* oxidation of the Si-Si bond in the silicon cluster model Si(SiH$_3$)$_2$(OH)-SiH$_3$ by H$_2$O$_2$ in aqueous solution, 2 extra explicit H2O, [etchant] = 1 M, multistep oxidation pathway: DLPNO-CCSD(T)/CBS//B3LYP-D4 plus ωB97M-V/SMD solvation (remark: this method missed its lab check) Gibbs energy barrier at 25 °C (largest rise from the reactants or any minimum reached first) 113.0 kJ/mol, log10 of the Eyring rate per bond in s⁻¹ (25 °C, 1 mol/L of etchant) -7.0
* aqueous cleavage of the Si-N bond of Si(OH)3-NHSiH3 (a cluster model of silicon nitride) by NH2OH (by its O), 3 added explicit waters, c(etchant) = 1 mol/L, along the associative path: ωB97M-V/C-PCM//B3LYP-D4 (remark: this method missed its lab check; ωB97M-V's Si-N barriers are far below those from measured etch rates) Gibbs energy barrier at 25 °C (largest rise from the reactants or any minimum reached first) 89.5 kJ/mol, log10 of the Eyring rate per bond in s⁻¹ (25 °C, 1 mol/L of etchant) -2.9
* aqueous hydrolysis of the germanium model compound Ge(GeH$_3$)$_2$(OH)-GeH$_3$ at the Ge-Ge bond, +3 explicit H2O, pure H2O, direct, no adduct, not the lowest path found: LC-ωPBE-D3(BJ)/SMD//B3LYP-D4 (remark: this method missed its lab check; the vibrations don't confirm a saddle; ωB97M-V's barriers for Ge and SiGe are far above those from measured etch rates) Gibbs energy barrier at 25 °C (largest rise from the reactants or any minimum reached first) 159.0 kJ/mol
* aqueous cleavage of the Si-Si bond of SiH3-SiH3 (a cluster model of silicon) by two HF, direct mechanism with no adduct intermediate, 3 additional explicit waters, preformed etchant complex at 1 mol/L: PBE0-D3(BJ)/SMD//B3LYP-D4 (remark: this method missed its lab check) Gibbs energy barrier at 25 °C (largest rise from the reactants or any minimum reached first) 119.7 kJ/mol, log10 of the Eyring rate per bond in s⁻¹ (25 °C, 1 mol/L of preassociated etchant) -8.2
* cleavage of the Si–F bond in SiF$_3$-F by aqueous NH$_3$, 3 added explicit waters, c(etchant) = 1 mol/L, along the associative path: ωB97M-V/C-PCM//B3LYP-D4 (remark: this method missed its lab check) Gibbs energy barrier at 25 °C (largest rise from the reactants or any minimum reached first) 80.4 kJ/mol, log10 of the Eyring rate per bond in s⁻¹ (25 °C, 1 mol/L of etchant) -1.3
* Si–O bond cleavage in Si(OH)F$_2$-OSiH$_3$ (SiO$_2$ cluster model) by HF with H$_3$PO$_4$ in aqueous solution, explicit solvation by 3 extra waters, 1 molar etchant in preassociated form, associative channel: r²SCAN-D4/SMD//B3LYP-D4 (remark: this method missed its lab check) Gibbs energy barrier at 25 °C (largest rise from the reactants or any minimum reached first) 35.9 kJ/mol, log10 of the Eyring rate per bond in s⁻¹ (25 °C, 1 mol/L of preassociated etchant) 6.5
* Si-H scission by H2O (aq., Si(GeH$_3$)F$_2$-H cluster for SiGe), competing associative path, not the lowest found, 3 extra explicit waters, pure water: ωB97M-V/C-PCM//B3LYP-D4 (remark: this method missed its lab check; rough, as a constrained structure stands in for a saddle) Gibbs energy barrier at 25 °C (largest rise from the reactants or any minimum reached first) 76.3 kJ/mol
* the aqueous cleavage of the Si-Si bond of Si(OH)3-SiH3 (a cluster model of silicon) by water, 6 further explicit waters, in pure water, an alternative to the lowest path found, associative path: ωB97M-V/SMD//B3LYP-D4 (remark: this method missed its lab check) Gibbs energy barrier at 25 °C (largest rise from the reactants or any minimum reached first) 91.3 kJ/mol